{"formula": "bare Ru(0001)", "case": "reaction Hf(NMe2)4 → C8H23HfN4* + H* (by C-H scission; Hf(NMe2)4 = tetrakis(dimethylamido)hafnium) at a full inhibitor layer of acetylacetone (enol) (bound by Hacac → C5H7O2* + ½ H2; 2.5 per nm²), less one molecule per cell,, 1.57 nm² cell", "xc": "r2SCAN+rVV10", "Bader charge of the reacting Ru atom at the transition state [e]": 0.05, "Bader charge of the reacting C atom at the transition state [e]": 0.30, "Bader charge of the reacting H atom at the transition state [e]": -0.06}